r²SCAN+rVV10//rev-vdW-DF2 gives the reaction MoCpN(CO)2* → MoCp(CO)2* + N* on Mo(110) (remark: the same calculation in rev-vdW-DF2 missed its lab check; the saddle has no imaginary mode on a rigid slab) an activation barrier from the adsorbed reactant of 0.94 eV.
rev-vdW-DF2 gives bond cleavage in SiH₂CH₃* to yield CH₃* and SiH₂* on the Si-terminated TiSi(210) slab (bulk cell with b < c < a) (remark: this method missed its lab check) an activation barrier from the adsorbed reactant of 1.29 eV.
RPBE//rev-vdW-DF2 predicts that the transformation of surface-bound Hf(NH)I into surface-bound Hf(HI)N on the hafnium/nitrogen-terminated (100) face of HfN (remark: the program warned about an electronic state) has an activation barrier from the adsorbed reactant of 3.09 eV.
rev-vdW-DF2 predicts that CH₂OH(a) → CHOH(a) + H(a) on NiAl(110)-Al/Ni (remark: this method missed its lab check) has an activation barrier from the adsorbed reactant of 0.77 eV.
optB88-vdW//rev-vdW-DF2 gives the reaction Al(CH3CH(CH2)CH3)I2* → AlI2* + CH3CH(CH2)CH3* on Al/Sc-terminated Al3Sc(111) (remark: the same calculation in rev-vdW-DF2 missed its lab check) an activation barrier from the adsorbed reactant of 1.16 eV and an energy of the transition state relative to the gas-phase reactant of -1.33 eV.
optB88-vdW//rev-vdW-DF2 predicts that the reaction AlH(N(CH3)2)2* → AlH(N(CH3)2)* + N(CH3)2* on Al/Rh-terminated RhAl(110) (remark: the same calculation in rev-vdW-DF2 missed its lab check) has an activation barrier from the adsorbed reactant of 0.96 eV and an energy of the transition state relative to the gas-phase reactant of -2.39 eV.
r²SCAN+rVV10//rev-vdW-DF2 predicts that the HCHO* ⟶ CH₂* + O* dissociation on the mixed Ru/Si-terminated (110) facet of RuSi (CsCl type) (remark: the same calculation in rev-vdW-DF2 missed its lab check) has an activation barrier from the adsorbed reactant of 0.80 eV and an energy of the transition state relative to the gas-phase reactant of -0.24 eV.
r²SCAN+rVV10//rev-vdW-DF2 predicts that *Ru(C₂H₄)Cl₃ → *RuCl₃ + *C₂H₄ on the Al-terminated (100) facet of RuAl (remark: the same calculation in rev-vdW-DF2 missed its lab check; the program warned about an electronic state) has an activation barrier from the adsorbed reactant of 1.65 eV.